Calculated properties

compound & space group & case & functional & remark & result & measured \\
\hline
ZrFeO$_{3}$ & R-3, no. 148 & - & DFT-PBEsol & not the ground state & density 5.644 g/cm³; mean distance to the nearest neighbour 2.057 Å; lattice constant a 5.382 Å; lattice constant c 13.73 Å; mean distance from the Fe site to its 6 nearest neighbours 2.119 Å & - \\
AgLi$_{2}$F$_{6}$ & P-42$_{1}$m, no. 113 & - & DFT-PBEsol & - & density 3.670 g/cm³; mean distance to the nearest neighbour 1.922 Å; lattice constant a 4.880 Å; lattice constant c 8.959 Å & - \\
fluorite TiO$_{2}$ & - & - & DFT-PBEsol & - & density 4.840 g/cm³; mean distance to the nearest neighbour 2.072 Å; lattice constant a 4.786 Å; mean distance from the Ti site to its 8 nearest neighbours 2.072 Å & TiO2 (phase not stated): density 4.24 g/cm³ (given as specific gravity) \\
Ni$_{3}$CoSi$_{8}$ & Imma, no. 74 & - & DFT (LDA) & - & density 5.079 g/cm³; mean distance to the nearest neighbour 2.287 Å; lattice constant a 5.307 Å; lattice constant b 5.314 Å; lattice constant c 21.32 Å & - \\
cubic AlLaO$_{3}$ & Pm-3m, no. 221 & uniaxially strained by -1.5% along [110] & DFT-PBEsol & - & density 6.678 g/cm³; mean distance to the nearest neighbour 2.028 Å; shortest distance from La to its first shell of neighbours 2.627 Å; longest distance from La to its first shell of neighbours 2.671 Å; mean transverse strain 0.338 % & unstrained AlLaO3 (pseudocubic perovskite, R-3c): density 6.51 g/cm³ (single crystal, 298 K) \\
AlCoNi & F-43m, no. 216 & biaxial ε$_{∥}$ = -1.5%, (001) plane & DFT-PBE & - & density 5.850 g/cm³; mean distance to the nearest neighbour 2.372 Å; shortest distance from Ni to its first shell of neighbours 2.372 Å; longest distance from Ni to its first shell of neighbours 2.372 Å; strain normal to the (001) plane 2.178 % & - \\
Ga6Al2SbAs7 & P3m1 & - & DFT-PBEsol & - & density 4.940 g/cm³; mean distance to the nearest neighbour 2.468 Å; lattice constant a 4.038 Å; lattice constant c 26.63 Å; mean distance from the Sb site to its 4 nearest neighbours 2.593 Å & - \\
Nb$_{2}$MgCaP$_{4}$ & P4/mmm, no. 123 & - & DFT-PBE & - & density 4.311 g/cm³; mean distance to the nearest neighbour 2.603 Å; lattice constant a 5.261 Å; lattice constant c 5.205 Å; mean distance from the Nb site to its 6 nearest neighbours 2.621 Å & - \\
ordered Sc$_{0.75}$In$_{0.25}$N & R-3m, no. 166 & - & DFT-PBE & - & density 5.329 g/cm³; mean distance to the nearest neighbour 2.270 Å & - \\
V$_{2}$ZnO$_{6}$ & C2, no. 5 & 20 GPa & DFT-PBEsol & - & density 5.101 g/cm³; mean distance to the nearest neighbour 1.719 Å; shortest distance from Zn to its first shell of neighbours 1.872 Å; longest distance from Zn to its first shell of neighbours 2.131 Å; change in volume -27.99 % & V2ZnO6 (C2) at ambient pressure: density 4.38 g/cm³ (single crystal, X-ray density) \\
MgCd3Te4 & Amm2 & - & DFT-PBE & - & density 5.057 g/cm³; mean distance to the nearest neighbour 2.843 Å; lattice constant a 4.666 Å; lattice constant b 9.319 Å; lattice constant c 13.17 Å; mean distance from the Te site to its 4 nearest neighbours 2.854 Å & - \\
BaAlGaO3F2 & P-62c & - & DFT-PBEsol & - & density 5.115 g/cm³; mean distance to the nearest neighbour 1.941 Å; lattice constant a 5.407 Å; lattice constant c 8.206 Å; mean distance from the Ga site to its 3 nearest neighbours 1.812 Å & - \\
BaCaHfZrO6 & F-43m & - & DFT-r2SCAN & - & density 6.353 g/cm³; mean distance to the nearest neighbour 2.235 Å; lattice constant a 8.281 Å; mean distance from the Ba site to its 12 nearest neighbours 2.928 Å & - \\
cubic SnCsBr$_{3}$ & - & biaxial ε$_{∥}$ = +2.4%, (001) plane & DFT-PBEsol & - & density 4.050 g/cm³; mean distance to the nearest neighbour 3.158 Å; shortest distance from Cs to its first shell of neighbours 4.125 Å; longest distance from Cs to its first shell of neighbours 4.187 Å; strain normal to the (001) plane -0.630 % & - \\
GaBSb$_{2}$ & P-6m2, no. 187 & - & r2SCAN+rVV10 & - & density 4.818 g/cm³; mean distance to the nearest neighbour 2.368 Å; lattice constant a 4.101 Å; lattice constant c 7.667 Å; mean distance from the Sb site to its 3 nearest neighbours 2.368 Å & - \\
V$_{2}$LiO$_{4}$ spinel & - & uniaxially strained by -4.5% along [001] & DFT-PBEsol & - & density 4.310 g/cm³; mean distance to the nearest neighbour 1.904 Å; shortest distance from V to its first shell of neighbours 1.939 Å; longest distance from V to its first shell of neighbours 1.965 Å; mean transverse strain 1.542 % & - \\